DFT results

DFT (LDA) run on Mn2SSe [P4mm], +1.5% biaxial strain in the (001) plane finished: calculated energy band gap = 0.59 eV
DFT (LDA) run on Ba3ZrTi2O9 [Pmm2], +3.6% biaxial strain in the (001) plane finished: calculated energy band gap = 1.94 eV
r2SCAN0 run on BaTiO3 [Amm2], +3% uniaxial strain along [010] finished: calculated energy band gap = 4.92 eV; vs expt.: BaTiO3 (P4mm): band gap = 3.3 eV (n-type)
DFT-r2SCAN run on Sr2HfMnO6 [P4/mmm, No. 123], at a pressure of 20 GPa (remark: not the ground state) finished: calculated energy band gap = 0.00 eV